Calculations on orthorhombic RuSrO₃ [Imma, orthorhombic] with DFT (r2SCAN) yield a net magnetization of 0.4 μB per atom. In experiments on RuSrO3 (orthorhombic perovskite, Pnma), the saturation moment per atom is 0.28 μB. Calculations on Fe3Pt2Pd3 [P-4m2] (on the lattice of Fe3Pt2Ni3) with DFT (PBE) yield a net magnetization of 1.3 μB per atom. With TPSS, we obtain for tetragonal ReMnCa₃O₇ [I4mm, tetragonal] (remark: doubtful) a net magnetization of 0.2 μB per atom. With WC, we obtain for hexagonal Li₃Mn₂La [P6/mmm, hexagonal] (remark: not the ground state) a net magnetization of 1.1 μB per atom. Calculations on C15 Al₂Er with DFT (r2SCAN) yield a net magnetization of 1.0 μB per atom. Experiment gives it a saturation moment per atom of 2.37 μB (MgCu2 type (C15), 0 K). With PBE+U, we obtain for triclinic NbCr₃O₇ [P-1, triclinic] a net magnetization of 0.8 μB per atom. Calculations on monoclinic PtCrS₄ [P2/m, monoclinic] with DFT (r2SCAN) yield a net magnetization of 0.4 μB per atom. Calculations on tetragonal V₂O₂Se [I4/mmm, tetragonal] with DFT (PBEsol) yield a net magnetization of 0.7 μB per atom. With DFT (PBEsol), we obtain for hexagonal CoVGe [P6₃/mmc, hexagonal] (constrained to the MnCoGe lattice) a net magnetization of 0.0 μB per atom. With DFT (PBEsol), we obtain for orthorhombic Fe₄V [Fmmm, orthorhombic] a net magnetization of 1.5 μB per atom. Calculations on rhombohedral Sn₂ZnCuO₆ [R3, rhombohedral] with DFT (PBE) yield a net magnetization of 0.1 μB per atom. Calculations on cubic Cr₂MgTe₄ [Fd-3m, cubic] (under 5 GPa pressure) with DFT-LDA yield a net magnetization of 0.9 μB per atom.